Within r2SCAN, InAlAsBi(112̄0) surface (R3m, rhombohedral) (20.1 Å thick film) is found to have a γ_surf of 0.5 J/m2.

NaCl-type ScSb(001) surface (8.8 Å thick film) was studied in PBE, where its γ_surf equals 0.5 J/m2.

Within PBE, the (010) surface of Ag2O3 (Fdd2) (6.4 Å film) (remark: doubtful: it includes the strain energy of another functional's geometry) is found to have a γ_surf of 0.9 J/m2.

A (101̄0)-oriented surface of ScAl₂N₃ (scandium aluminum nitride) (P3̄m1, trigonal) (9.1 Å thick film) was studied in PBEsol (remark: doubtful: it includes the strain energy of another functional's geometry), where its γ_surf equals 1.3 J/m2.

Al₂Ge₂O₇(001) surface (C2/c, monoclinic) (13.7 Å thick film) was studied in PBE (remark: doubtful: it includes the strain energy of another functional's geometry), where its γ_surf equals 1.2 J/m2.

Within PBE, the (11-20) surface of CuPt-ordered GaAlAs2 (R3m) (6.0 Å film) (remark: doubtful: it includes the strain energy of another functional's geometry) is found to have a γ_surf of 0.7 J/m2.

Within PET-MAD-S 1.6 (machine-learned potential), SnGeTe₂(110) surface (P4/mmm, tetragonal) (6.1 Å thick film) is found to have a γ_surf of 0.1 J/m2.

Within MACE-MPA-0 (machine-learned potential), intermetallic TiMoPt₂Ni₂(010) surface (Cm, monoclinic) (6.8 Å thick film) is found to have a γ_surf of 2.2 J/m2.

Within r2SCAN, a (010)-oriented surface of Mg₂HgZnO₄ (magnesium mercury zinc oxide) (Amm2, orthorhombic) (4.0 Å thick film) (remark: doubtful: the cells may differ in a second way, such as a distortion that only some of them made, so their differences needn't come from the stated change) is found to have a γ_surf of 3.1 J/m2.

intermetallic NbMo(010) surface (Cmmm, orthorhombic) (4.6 Å thick film) was studied in PET-OMAD-S (machine-learned potential), where its γ_surf equals 2.5 J/m2.

LaAsTe(010) surface (Pnma, orthorhombic) (4.1 Å thick film) was studied in r2SCAN, where its γ_surf equals 0.7 J/m2.

rock-salt ZrN(001) surface (Fm3̄m, cubic) (11.4 Å thick film) was studied in PBEsol, where its γ_surf equals 1.6 J/m2.

intermetallic Pt₃NiAl₆(112̄0) surface (P3m1, trigonal) (8.3 Å thick film) was studied in PET-OMat-S (machine-learned potential), where its γ_surf equals 1.4 J/m2.

The (110) surface of chalcopyrite AgAlS2 (I-42d) (8.0 Å film) was studied in PBEsol+D3(BJ) (remark: doubtful: it includes the strain energy of another functional's geometry), where its γ_surf equals 0.8 J/m2.

intermetallic LiLaBi₂(100) surface (P4/nmm, tetragonal) (6.8 Å thick film) was studied in r2SCAN (remark: doubtful: it includes the strain energy of another functional's geometry), where its γ_surf equals 1.0 J/m2.

intermetallic WCu₅(101̄0) surface (P6₃22, hexagonal) (11.7 Å thick film) was studied in PBE, where its γ_surf equals 2.0 J/m2.